{"formula": "NpCoSr2O6", "sg": "P2_1/c, no. 14", "xc": "r²SCAN+U", "hole effective mass along b [m_0]": 7.0, "effective mass of holes at an angle of 23° to [101] [m_0]": 8.0, "effective mass of holes at an angle of 12° to [10−1] [m_0]": 14}
{"formula": "Ac2LuSbO7", "sg": "Imma, no. 74", "xc": "r2SCAN meta-GGA", "a-axis hole mass m_h,a [m_0]": 0.61, "hole effective mass along b [m_0]": 4.5, "hole effective mass along [001] [m_0]": 7.0}
{"formula": "AgCeTlS3", "sg": "Cmcm, no. 63", "xc": "r²SCAN+rVV10", "a-axis hole mass m_h,a [m_0]": 1.4, "hole effective mass along [001] [m_0]": 1.5, "hole effective mass along b [m_0]": 2.2}
{"formula": "GaAg2SbSe4", "sg": "I-4, no. 82", "xc": "r²SCAN+rVV10", "hole effective mass in the ab plane [m_0]": 0.70, "hole effective mass along [001] [m_0]": 0.92}
{"formula": "PuCe2Ca3N6", "sg": "C2/m, no. 12", "xc": "r2SCAN meta-GGA", "hole effective mass along b [m_0]": 0.84, "valence-band hole effective mass at an angle of 8° to the reciprocal axis a* [m_0]": 2.8, "hole effective mass at 8° from the c axis [m_0]": 5.7}
{"formula": "CuFe(PO4)2", "sg": "P21/m", "xc": "r²SCAN+U", "hole effective mass along b [m_0]": 2.7}
{"formula": "HfK2TeSe2", "sg": "Cmcm, no. 63", "xc": "r²SCAN+rVV10", "hole effective mass along b [m_0]": 0.42, "hole effective mass along [001] [m_0]": 0.67, "a-axis hole mass m_h,a [m_0]": 4.4}
{"formula": "CoAgF6", "sg": "P-1, no. 2", "xc": "r²SCAN+U+rVV10", "hole effective mass m_h* at 9° from the b* axis [m_0]": 1.2, "hole effective mass at 15° from the c axis [m_0]": 7.6, "hole effective mass at 13° from the a axis [m_0]": 13}